Task: estimate the PBE result for PbHfMgSrO₆ (Pmm2).
Answer: calculated lowest direct bandgap 2.040 eV

Q: What does PBE give for Fe3PtNi2 (P4/mmm)?
A: The ΔH_f is -0.09 eV per atom.